{"compound": "Heusler TiCo2Al", "space_group": "Fm-3m", "system": "+2% [110] uniaxial strain", "method": "vdW-DF-cx", "net moment [μB per atom]": 0.24, "experiment": "unstrained TiCo2Al (L2_1, Fm-3m): saturation moment per atom 0.177 μB"}
{"compound": "cubic FeRhCoSi", "space_group": "F-43m", "system": "-2% [001] uniaxial strain", "method": "HSE06", "net moment [μB per atom]": 1.50}
{"compound": "cubic Ti2CoGa", "space_group": "F-43m", "method": "WC", "net moment [μB per atom]": 0.50}
{"compound": "hexagonal FePb", "space_group": "P6/mmm", "method": "HSE06", "net moment [μB per atom]": 1.47}
{"compound": "MnGaSn", "space_group": "I4mm", "system": "+1.5% biaxial strain in the (001) plane", "method": "PBEsol+SOC", "net moment [μB per atom]": 0.00}
{"compound": "tetragonal Y4Ti4Sn3Ge", "space_group": "I4mm", "method": "r2SCAN", "net moment [μB per atom]": 0.19}
{"compound": "orthorhombic MnNiO2", "space_group": "Cmmm", "system": "P = 12 GPa", "method": "LDA", "net moment [μB per atom]": 1.04}
{"compound": "tetragonal Mn2Pd3Cu", "space_group": "P4/mmm", "method": "LDA (VWN)", "net moment [μB per atom]": 0.00}